Simulation summary

r2SCAN+U gives barium uranium zirconium oxide (Ba$_3$UZr$_2$O$_9$) [No. 164] a site moments (U) of 1.63 μB.
r2SCAN predicts that the Mg-Ag-Zn-Ga compound Mg$_2$Ag$_4$ZnGa$_2$ [No. 12] has an interband ε2 (0.5 eV) of 176, an interband ε2 (0.75 eV) of 81, an interband ε2 (1 eV) of 58, an interband ε2 (1.25 eV) of 38, an interband ε2 (1.5 eV) of 24 and an interband ε2 (2 eV) of 15.
r2SCAN gives the La-Mg-Ga compound La$_4$MgGa$_3$ [No. 123] a plasma frequency of 2.28 eV, a rms Fermi velocity of 2.56 ×10⁵ m/s, a resistivity times mean free path of 27.5 ×10⁻¹⁶ Ω m², a lowest plasma frequency of 2.10 eV, a highest plasma frequency of 2.60 eV and a resistivity times mean free path along best axis of 22.1 ×10⁻¹⁶ Ω m².
r2SCAN gives the Mg-Zr-Ag-In compound MgZrAgIn [No. 47] a reflectance (450 nm) of 37 %, a reflectance (550 nm) of 44 %, a reflectance (633 nm) of 45 % and a reflectance (650 nm) of 46 %.
r2SCAN gives the Zr-Pd-Cu-Al compound Zr$_2$PdCu$_3$Al$_2$ [No. 156] a mean Bader basin volume (Zr) of 14.3 Å³, a mean Bader basin volume (Pd) of 23.4 Å³, a mean Bader basin volume (Cu) of 17.9 Å³ and a mean Bader basin volume (Al) of 10.3 Å³.
r2SCAN+rVV10 shifted to the HSE06 gap gives BeGeCl$_4$ [No. 63] an onset of direct absorption at 1 per μm of 4.96 eV, a calculated onset above band gap of 0.05 eV, an onset of direct absorption at 10 per μm of 4.98 eV, a direct absorption at 589 nm of 0.00 per μm and an efficiency of an ideal solar cell 0.5 μm thick by direct absorption of 0.0 %.
r2SCAN predicts that NASICON-type PbTi$_4$P$_6$O$_{24}$ has a mean Bader charge (Pb) of 1.57 e, a mean Bader charge (Ti) of 2.47 e, a mean Bader charge (P) of 3.91 e and a mean Bader charge (O) of -1.46 e.
r2SCAN gives calcium indium phosphide (Ca$_3$In$_2$P$_4$) [No. 15] an elastic constant (C46) of -6.7 GPa.
r2SCAN gives silver gold fluoride (AgAuF$_5$) [No. 2] a hole mass (along a) of 0.54 m_e, a hole mass (at 13° from the normal to the ab plane) of 3.8 m_e and a hole mass (at 20° from the normal to the ac plane) of 5.3 m_e.
r2SCAN shifted to the HSE06 gap gives potassium bismuth oxide (K$_5$BiO$_5$) [No. 5] a refractive index at 589 nm (along b) of 1.77, a refractive index at 589 nm (at 22° from a) of 1.87 and a refractive index at 589 nm (at 42° from c) of 1.91.
r2SCAN+rVV10 gives NpRbI$_2$Br$_6$ [No. 2] a sizes of spin moments (with spin-orbit coupling, Np) of 2.22 μB.
r2SCAN predicts that the La-Sc-Zn compound LaSc$_2$Zn$_6$ [No. 191] has a nearest neighbours (Zn–Zn) of 2.42 Å, a nearest neighbours (Sc–Zn) of 3.02 Å and a nearest neighbours (La–Zn) of 3.12 Å.
HSE06 gives strontium terbium copper selenide (SrTbCuSe$_3$) [No. 63] (remark: 4f levels left out) a calculated least direct gap of 2.10 eV.
r2SCAN gives the Ti-Ni-Ir-Ga compound Ti$_3$Ni$_2$IrGa$_3$ [No. 189] a mean Bader basin volume (Ti) of 10.3 Å³, a mean Bader basin volume (Ni) of 16.1 Å³, a mean Bader basin volume (Ir) of 20.3 Å³ and a mean Bader basin volume (Ga) of 14.6 Å³.
r2SCAN+rVV10 predicts that RbTiPo2 [C2/c] has a sizes of spin moments (with spin-orbit coupling, Ti) of 1.00 μB.
r2SCAN+rVV10 gives C$_2$H$_5$Li$_2$NO$_6$S [No. 33] a mean Bader basin volume (Li) of 3.0 Å³, a mean Bader basin volume (C) of 6.3 Å³, a mean Bader basin volume (O) of 16.5 Å³, a mean Bader basin volume (N) of 12.0 Å³, a mean Bader basin volume (H) of 3.7 Å³ and a mean Bader basin volume (S) of 3.4 Å³.
r2SCAN gives Nb9O21(PO4) [C2] a mean Bader basin volume (Nb) of 9.3 Å³, a mean Bader basin volume (P) of 2.7 Å³ and a mean Bader basin volume (O) of 14.9 Å³.
r2SCAN gives KPuO$_6$As [No. 2] an energy above hull of 0.0 meV/atom, a cohesive energy of 4.86 eV/atom, a density of 4.71 g/cm³ and a formation energy with spin-orbit coupling of -2.226 eV/atom.
r2SCAN predicts that the Nb-V compound NbV$_2$ [No. 227] has a field gradient Vzz (Nb) of 0.00 ×10²¹ V/m², a field gradient Vzz (V) of 2.77 ×10²¹ V/m², a field gradient's asymmetry (V) of 0.00, a quadrupole coupling size (V) of 3.48 MHz and a highest NQR line (V) of 0.747 MHz.
HSE06 gives lithium barium mercury fluoride (LiBaHg$_2$F$_8$) [No. 2] a sizes of the largest moments within atomic spheres (Hg) of 0.16 μB and a sizes of the largest moments within atomic spheres (F) of 0.14 μB.
r2SCAN gives hafnium silicide (Hf$_2$Si) [No. 62] a mean interband ε2 from 800 to 2500 nm of 35.
r2SCAN gives the Mg-Au-Al compound MgAu$_2$Al [No. 194] a field gradient Vzz (Mg) of -0.54 ×10²¹ V/m², a field gradient's asymmetry (Mg) of 0.00, a quadrupole coupling size (Mg) of 2.62 MHz, a highest NQR line (Mg) of 0.785 MHz, a field gradient Vzz (Al) of 4.57 ×10²¹ V/m² and a field gradient's asymmetry (Al) of 0.00.
r2SCAN predicts that Ca2PdInO6 [P21/c] has an elastic constant (C44) of 73.6 GPa, an elastic constant (C55) of 52.8 GPa, an elastic constant (C66) of 65.2 GPa, an elastic constant (C15) of -1.1 GPa, an elastic constant (C25) of 4.0 GPa and an elastic constant (C35) of -4.6 GPa.
r2SCAN + SOC gives C$_{11}$H$_9$Cl$_2$NO$_5$ [No. 2] a valence spin splitting of 0.00 meV, a valence spin splitting coefficient α of 0.00 eV Å, a conduction spin splitting of 0.00 meV and a conduction spin splitting coefficient α of 0.00 eV Å.
r2SCAN predicts that zirconium rhodium nitride (Zr$_6$Rh$_2$N) [No. 12] has a volume of 18.8 Å³/atom.
r2SCAN predicts that SrCa2Rh3O8 [R3m] has a net magnetic moment of 0.00 μB/atom.
r2SCAN+U predicts that VK$_2$Br$_2$F$_4$ [No. 69] has a magnetisation of 0.058 T.
r2SCAN+rVV10 gives BaCe4S8 [C2/m] a nearest neighbours (Ce–S) of 2.72 Å and a nearest neighbours (Ba–S) of 3.17 Å.
r2SCAN gives magnesium germanide (MgGe$_2$) [No. 166] an interband ε2 (0.5 eV) of 0.66, an interband ε2 (0.75 eV) of 1.4, an interband ε2 (1 eV) of 5.1, an interband ε2 (1.25 eV) of 8.5, an interband ε2 (1.5 eV) of 9.9 and an interband ε2 (2 eV) of 13.
r2SCAN+rVV10 gives GeAs$_4$Se$_7$ [No. 164] a hole mass (in the ab plane) of 0.55 m_e and a hole mass (along c) of 0.49 m_e.
r2SCAN gives Ni2PdCuN [P4/mmm] a nearest neighbours (Ni–N) of 1.87 Å, a nearest neighbours (Cu–N) of 1.95 Å and a nearest neighbours (Pd–Cu) of 2.64 Å.
r2SCAN+rVV10 gives PrHI$_2$ [No. 160] a mean electron effective mass of 0.89 m_e.